formula  theory  remark  result
DyH$_2$(111)/Rh(111) interface  r²SCAN+rVV10  -  work of separation per unit area 3.36 J m-2; minimum distance across the interface d$_{min}$ 1.70 Å; ΔΦ (DyH$_2$ relative to Rh) -2.26 eV
NiAl(110)/CaZrO$_3$(001) (orthorhombic perovskite structure)  r²SCAN+rVV10  this method failed a lab check: a work of adhesion's change between two substrates  interface separation energy 1.40 J m-2; work of adhesion (capped at twice the metal surface energy) 1.40 J m-2; θ$_c$ 107 deg
PbS(100)/hexagonal BN(0001) interface  r²SCAN+rVV10  -  work of separation per unit area 0.361 J m-2; minimum distance across the interface d$_{min}$ 3.47 Å; interface dipole 0.267 eV
TaC(100)/V$_3$S(110) interface  r²SCAN+rVV10  -  work of separation per unit area 3.90 J m-2; minimum distance across the interface d$_{min}$ 1.99 Å; ΔΦ (TaC relative to V$_3$S) 0.0451 eV